formula  case  functional  remark  result
low-cristobalite SiO$_2$(101) (single-silanol coverage: 4.9 nm⁻²)  band of the Si-O stretch of OH bonded to Si (mixed with the motion of the slab's own bonds; the higher in wavenumber of 2 such; 3 modes per cell) at the reacting site after the step O-MoCl4* + BEt3 → O-MoEtCl3* + BEt2Cl (earlier: MoCl5 binds at O-H and loses Cl as HCl), 1.6 nm² per periodic cell  rev-vdW-DF2  not checked against measurements; the product may have lower forms  IR intensity per cell with the field normal to the surface 12 km/mol
β-Si$_3$N$_4$(0001) (NH$_2$: 6.0 nm⁻², NH: 6.0 nm⁻²)  band of the symmetric N-H stretch of NH2 bonded to Hf and Si (one mode per cell) at the reacting site after the step N-Hf(NH2)(NMe2)2* + NH3 → N-Hf(NH2)2(NMe2)* + HNMe2 (earlier: Hf(NMe2)4 binds at N-H and loses NMe2 as HNMe2, then NH3 replaces the grafted group's NMe2 with NH2, releasing HNMe2), 1.5 nm² per periodic cell  DFT (PBEsol)  not checked against measurements; another conformer than in r2SCAN+rVV10; the product may have lower forms; rough, from few k-points  IR intensity per cell summed over both in-plane directions 33 km/mol
bare Ru(0001)  band of the antisymmetric deformation of CH3 bonded to Ru and Si (mixed with the antisymmetric deformation of CH3 bonded to Si; the higher in wavenumber of 2 such; 2 modes per cell) at the reacting site after the step SiHMe3 → SiMe3* + H*, 1.0 nm² cell  DFT (PBEsol)  not checked against measurements; the product may have lower forms  IR intensity per cell with the field normal to the surface 0.8 km/mol
clean ($\bar{1}$11) facet of m-HfO$_2$  band of the symmetric C-H stretch of CH3 bonded to Si (the lower in wavenumber of 2 such; one mode per cell) at the reacting site after the step SiMe3Cl → SiMe3* + Cl*, 1.3 nm² per periodic cell  DFT (PBEsol)  not checked against measurements; the product may have lower forms  IR intensity per cell with the field normal to the surface 1.3 km/mol
a-InGaZnO$_4$ (6.9 OH/nm²)  band of the O-H stretch of OH bonded to Ga and Mo (one mode per cell) at the reacting site after the step O-H* + MoO2Cl2 → O-MoO2Cl* + HCl, 1.2 nm² per periodic cell  DFT (PBEsol)  not checked against measurements; one small patch, and a learned potential made the glass; the product may have lower forms; rough, from few k-points  IR intensity per cell summed over both in-plane directions 45 km/mol
pristine Mo(110)  band of the rock of CH3 bonded to three Mo (mixed with the Mo-C stretch of CH3 bonded to three Mo; the lower in wavenumber of 2 such; one mode per cell) at the reacting site after the step InMe3 → InMe2* + Me*, 1.1 nm² per periodic cell  r²SCAN+rVV10  not checked against measurements; the product may have lower forms  IR intensity per cell with the field normal to the surface 0.1 km/mol
O/Ir(111) at θ = 1/4 ML, fcc hollow sites, (2×2)  band of the rock of CH2 bonded to two C (mixed with the twist of CH2 bonded to C and Ir; bend of CH bonded to two C and Ru; the higher in wavenumber of 2 such; one mode per cell) at the reacting site after the step Ru(EtCp)2 → C14H17Ru* + H* (Ru(EtCp)2 dissociates at a C-H bond of an ethyl's CH3), 1.0 nm² per periodic cell  DFT (PBEsol)  not checked against measurements; the product may have lower forms  IR intensity per cell with the field normal to the surface 0.6 km/mol
H-terminated Si(110) (apart from the reaction site)  band of the Ge-H stretch of GeH3 bonded to Si (4 modes per cell) at the reacting site after the step Ge2H6(g) → GeH3* + GeH3* (at two top atoms that face each other across a trough (bare Si and bare Si)), 1.3 nm² per periodic cell  rev-vdW-DF2  not checked against measurements; the product may have lower forms  IR intensity per cell with the field normal to the surface 55 km/mol